Computed values

WC gives the (111) Fe surface (Fm-3m) (d_slab = 9.8 Å) (remark: doubtful) a surface energy of 3.08 J/m2. As measured, Fe (phase not stated) has a mean surface energy of 2.08 J/m² (at the melting point).
HSE06@PBE predicts that SnPbO2 (P4/nmm) has a theoretical smallest direct gap of 2.390 eV.